Calculated properties

Calculations on a Ge atom (bonded to 3 Ge at 2.48 to 2.50 Å; 0.0 Å from the defect's centre; 0.5 Å into the Ge from the interface) at a Ge dangling bond (backed by three Ge) (charge -1; 0.5 Å into the Ge from the interface) in a stack of GeO₂ on (110) germanium with PBEsol ΔSCF on HSE06 geometries (remark: atoms' shifts narrowly missed their lab check; one small model of the interface) yield a germanium 2p core-electron binding energy relative to its average inside the Ge with the defect absent of -0.97 eV, a germanium 2p chemical shift excluding final-state screening, referred to the average photoemission line inside the Ge without the defect of -1.08 eV and a screening contribution to the Ge 2p binding-energy shift with respect to the average inside the germanium without the defect of 0.11 eV.

Calculations on the etch step H2O2(g) → H2O (near the surface, with no covalent bond to it) + O (on the site's own Si and its neighbour Si), with the surface's Si-Si parted (the first reaction of H2O2 near the Si-Si back bond of (*Si)(*SiH)2SiF) on Si(110) with a single hydrogen atom chemisorbed on each first-layer silicon atom (lateral cell size: 1.25 nm²) with transition-state theory on RPBE//r²SCAN+rVV10 (remark: r2SCAN+rVV10 missed its lab check on barriers; a structure isn't fully relaxed; another bond may react more easily) yield a log10(r/s⁻¹) for barrier crossing per vacant site from the gas at 1 Torr and 25 °C of -10.3, a log10(r/s⁻¹) for barrier crossing per vacant site from the gas at 1 Torr and 250 °C of -4.9 and a log10(r/s⁻¹) for barrier crossing per vacant site from the gas at 1 Torr and 600 °C of -1.8.

With RPBE on r²SCAN geometries, we obtain for vacancy-mediated Be diffusion in Si₂Ti (Cmcm, No. 63) (Si-site substitution plus Si vacancy, a < c < b cell convention) (remark: not checked against measurements) an Eb(solute–vacancy), with Eb > 0 for attraction of -0.19 eV.

Calculations on a near-interfacial In DB backed by one O and two P in the Al₂O₃/InP(001) heterostructure (In-terminated substrate) (0.5 Å into the InP from interface 1, the upper cation-terminated (001) face of InP against Al2O3, total charge 0, reaction: In• + HCl → In-Cl + H) with RPBE (remark: one path at one site in one model; the released atom ends up bonded, not free; a higher saddle may be missing; not checked against measurements) yield a TS energy referenced to the separated reactants, neutral dangling bond and gas-phase HCl of 1.11 eV.

With RPBE//rev-vdW-DF2, we obtain for RhCl(PF₃)₂(a) + BH₂(a) → Rh(PF₃)₂(a) + BH₂Cl(a) on a Rh(100) surface (remark: a bond is so stretched that an adsorbate may be little more than its pieces; only an estimate, as no saddle converged; further bonds break past the saddle; the top lies below the separated reactants or products) an activation barrier with respect to the separately adsorbed reactants of 0.71 eV.

With DFT (r2SCAN), we obtain for ordered Rh-for-W substitution (1 per 16 W sites) in W (Im3̄m, No. 229) (uncharged W₁₅Rh ordered cell, symmetry Pm-3m, pulled along [100] under uniaxial stress) a strain energy at 1% tensile strain of 1.9 meV/atom, a strain energy at 2.5% tensile strain of 11.2 meV/atom, a strain energy at 5% tensile strain of 41.5 meV/atom, a strain energy at 7.5% tensile strain of 85.8 meV/atom, a strain energy at 10% tensile strain of 139.1 meV/atom and a strain energy at 12.5% tensile strain of 196.4 meV/atom.

Calculations on an interstitial O atom near the interface of Al₂SiO₅ with GaN(0001) (3.1 Å into the amorphous Al2SiO5 from interface 2, the N face, (000-1), of GaN against Al2SiO5, bonded to 1 Al + 1 O at charge +1, bonded to 1 Al + 1 Si at charge -2) with hybrid DFT (HSE06) (remark: one site in one model; the defect moves or rebonds away from this site; this method missed its lab check) yield an a_iso (17O, atom with the most spin, q = -1) of -45.0 MHz.

Calculations on the reaction Mg-O + H2 → Mg-H + H-O of one molecule with one Mg-O bond in amorphous MgSiO₃ network (at one representative 1.99 Å Mg–O bond, attacked Mg coordinated by 5 O, leaving O by 1 Si and 2 Mg at 121° and 145° to that bond) with transition-state theory on r²SCAN+rVV10 (remark: not checked against measurements; a learned potential made the glass; other bonds change too; the search is unsure in glasses with a metal; the attacked bond doesn't fully break; a higher saddle may lie on the way; no tunnelling or back reaction) yield a log10(k/s⁻¹) at 400 °C, with the molecule already next to the bond of -0.9, a common logarithm of the rate per bond in s⁻¹ at sorption equilibrium with 1 bar of gas at 400 °C of -9.2, a log10(k/s⁻¹) at 900 °C, with the molecule already next to the bond of 4.7 and a common logarithm of the rate per bond in s⁻¹ at sorption equilibrium with 1 bar of gas at 900 °C of -2.5.

Calculations on a Zn–Zn defect pair (Zn_Al–Zn_Al) in w-AlN (charge -1, spin 1/2, about Cs symmetry, nucleus: Al with 4 N at 1.86 to 1.90 Å, 1.86 Å from the atom with the most spin, mean of 2 alike) with hybrid DFT (HSE06) (remark: the isotropic part lacks core polarization) yield a principal ²⁷Al hyperfine coupling of smallest magnitude of -21.6 MHz, an intermediate-magnitude principal value of the ²⁷Al hyperfine tensor of -23.2 MHz and a largest-magnitude principal value of the ²⁷Al hyperfine tensor of -23.2 MHz.

With DFT (r2SCAN), we obtain for interstitial H in rhombohedral AlLaO₃ (R3̄c, No. 167) (charge -1, Ci symmetry, local vibrational mode: the 3rd highest of 3) a harmonic frequency of 1097 cm^-1, a harmonic frequency calculated in the 80-atom host supercell with one k-point of 1117 cm^-1 and a harmonic vibrational frequency of the deuterated defect (H → D) of 810 cm^-1.

Calculations on an ordered monolayer of the alcohol C18H38O (R-OH → RO* + ½ H2, R = octadecyl) on bare (111)-oriented aluminum surface (3.63 molecules per square nanometre, with 1 in the computational cell) with BEEF-vdW on rev-vdW-DF2 geometries (remark: not checked against measurements; a thicker slab binds a little more weakly) yield an energy change per molecule on reaction of the gas with the uncoated surface (negative if energy is released) of -2.28 eV.

With r²SCAN on HSE06 geometries, we obtain for a Nb–vacancy defect pair (Nb_Zr–V_O) in monoclinic O₂Zr (P2₁/c, No. 14) (charge -2, spin 1/2, on the O site with 4 Zr at a mean 2.21 Å, about C1 symmetry, nucleus: Nb with 6 O at 2.07 to 2.36 Å, part of the defect and with the most spin) (remark: not checked against measurements) a ⁹³Nb quadrupole coupling constant e²Qq/h of -14.4 MHz.

With ωB97X-D3(BJ), we obtain for an intermediate of the gas-phase oxidative addition Rh(EtCp) + PH3 → RhH(EtCp)(PH2) (triplet, with both the old and the new bonds) an entropy minus the summed entropies of the isolated reactants, all at 1 bar and 298 K of -149.5 J/(mol K), a sum of Hirshfeld charges on the atoms of the first reactant of 0.05 e and a sum of atomic spin populations over the first reactant of 1.67.

Calculations on the reaction Si-N + H2S → Si-SH + H-N of one molecule with one Si-N bond in amorphous Si₂N₂O network (N bound to 3 Si is displaced from Si with 3 N and 1 O ligands, at a single representative 1.69 Å bond forming Si–N–Si angles of 121° and 139°) with transition-state theory on r²SCAN+rVV10 (remark: not checked against measurements; a learned potential made the glass; other bonds change too; may be several orders of magnitude too high; the attacked bond doesn't fully break; no tunnelling or back reaction) yield a log10(k/s⁻¹) at 25 °C, with the molecule already next to the bond of 5.0 and a common logarithm of the rate per bond in s⁻¹ at sorption equilibrium with 1 bar of gas at 25 °C of -53.8.

With RPBE//rev-vdW-DF2, we obtain for the reaction Al(EtCp)(CH3)2* → Al(EtCp)(CH3)* + CH3* on Al-terminated Ni2Al3(10-11) (remark: an adsorbate's ring lies on the surface, and has nearly left its metal; the saddle has no imaginary mode on a rigid slab; the saddle is mainly another motion than the bond's breaking; further bonds break past the saddle) an ETS − EIS, with the adsorbed reactant as initial state of 0.18 eV.

With r²SCAN on r²SCAN+rVV10 geometries, we obtain for a surface Hf atom (bonded to 4 O and 2 F, and to O of the adsorbate; 1.1 Å below the adsorbate-free surface's top heavy atom) beside intact adsorbed N2O on HfO₂(001) (monoclinic, fluorinated, bridging F: 7.6 nm⁻²) (at a coverage of 0.95/nm²) (remark: one of several forms of this termination; the surface is metastable, as it has a lower form) an atoms-in-molecules (AIM) charge on Hf in the ground state of 2.65 e and a Bader charge on core-ionised Hf, counting the hole's positive charge of 2.83 e.

With r²SCAN+rVV10, we obtain for the reaction Si-O + H2 → Si-H + H-O of one molecule with one Si-O bond in amorphous ZrSiO₄ network (a single Si–O bond of 1.61 Å picked for a low-lying TS, where the attacked Si has 4 O neighbours and the leaving O has 1 Si and 1 Zr, inclined at 126° to the bond, at the TS) (remark: a learned potential made the glass; other bonds change too; the attacked bond doesn't fully break) a distance between the attacked Si and the leaving O of 1.72 Å, an internuclear distance r between the target silicon and the molecule's hydrogen atom that attacks it of 2.16 Å, a distance between the molecule's attacking and transferred hydrogen atoms of 1.77 Å and an internuclear distance r from the migrating H to the leaving-group O of 0.98 Å.

With DFT (PBEsol), we obtain for the band of the O-H stretch of weakly hydrogen-bonded OH bonded to Ga and In (one mode per cell) at the reacting site before the step O-H* + O-Si(SiCl3)Cl2* → (O)2Si(SiCl3)Cl* + HCl (earlier: Si2Cl6 binds at O-H and loses Cl as HCl; SiCl3 = trichlorosilyl) on InGaZnO₄ (amorphous, surface OH: 6.9 nm⁻²) (slab model with a cell area of 1.2 nm²) (remark: not checked against measurements; one small patch, and a learned potential made the glass; rough, from few k-points) an IR band intensity per simulation cell (sum over both field directions parallel to the surface) of 470 km/mol.

Calculations on gaseous B(SiCl3)Cl2 (name: dichloro(trichlorosilyl)borane) with G0W0@ωB97X-D3(BJ)//ωB97X-D3(BJ) yield a binding energy of occupied level 1, counted from the highest, with levels of like energy grouped of 11.0 eV, a binding energy of occupied level 2, counted from the highest, with levels of like energy grouped of 12.0 eV, a binding energy of occupied level 3, counted from the highest, with levels of like energy grouped of 12.5 eV, a binding energy of occupied level 4, counted from the highest, with levels of like energy grouped of 13.0 eV, a binding energy of occupied level 5, counted from the highest, with levels of like energy grouped of 13.9 eV and a binding energy of occupied level 6, counted from the highest, with levels of like energy grouped of 14.8 eV.

With PBE0-D3(BJ) on r²SCAN+rVV10 geometries, we obtain for one Cl2 molecule in amorphous GeS₂ network (at one cell's bottleneck, in a ring of 9 Ge and 9 S atoms, centred 2.16 Å from the nearest atom of the undisturbed glass, closest contact Cl to S 3.08 Å) (remark: not checked against measurements; a learned potential made the glass; for the intact gas, which may also react with the glass; one of the path's saddles is unconfirmed, so the barrier may be too low) a permeation barrier (highest point on the lowest-barrier path through the glass, relative to the free gas) of 0.16 eV and an overall diffusion barrier along the optimal minimum-energy path (MEP) through the glass, referenced to the lowest-energy site of 0.73 eV.

With ωB97X-D3(BJ), we obtain for gaseous CoCp(py)⁺ (quartet, cation of: (cyclopentadienyl)(pyridine)cobalt) a zero-point vibrational energy of 4.808 eV.

Calculations on the etch step H(g) → H (on the site's own C), with the surface's Si-C (the named bond) parted, which frees CH4 (the first reaction of H• near the C-Si back bond of (*Si)CH3; once the site has reacted with 2 H2) on 4H-SiC(0001̄) surface with each topmost C atom terminated by one H atom (lateral cell size: 0.98 nm²) with RPBE//r²SCAN+rVV10 (remark: not checked against measurements; on the hexagonally stacked one of this polytype's two terraces) yield an adsorption energy E_ads before reaction (negative = exothermic) of 0.07 eV and a ΔE (separated reactants → product) of -3.01 eV.

With PBEsol on r²SCAN geometries, we obtain for vacancy-mediated Na diffusion in AlCTa₂ (P6₃/mmc, No. 194) (Al-site substitutional–vacancy pair, vacancy also on the Al site) (remark: not checked against measurements) an Eb(solute–vacancy), with Eb > 0 for attraction of -0.11 eV.

With DFT (r2SCAN), we obtain for a normal near-interface Si-Si bond with F introduced at the site in model 2 of the SiO₂/Si(001) stack (1.9 Å deep in Si, measured from interface 1) (remark: one site in one model; the passivant doesn't stay bonded at the defect; the defect moves or rebonds away from this site; its rebonding leaves an atom further out short of a bond; the same calculation in HSE06 missed its lab check) an energy of the +1/-1 charge transition level above the valence-band maximum of silicon of 0.65 eV.